Calculated properties

[DFT (PBEsol)] TaZnGa2 (space group Cmmm), (110) surface: surface energy γ = 1.39 J m⁻²
[DFT (r2SCAN)] BePt4Zn3 (space group P4/mmm, tetragonal): heat of formation = -0.67 eV per atom